DFT results

crystal  symmetry  case  method  workfunction [eV]
Sc-Pd-Cu compound Sc2PdCu2  I4/mmm  (100) face, 9.9 Å film  DFT-PBEsol  3.79
Zr-Ti-Ir compound Zr5Ti4Ir4  I4/m  (110) face, 7.5 Å film  DFT-PBEsol  3.65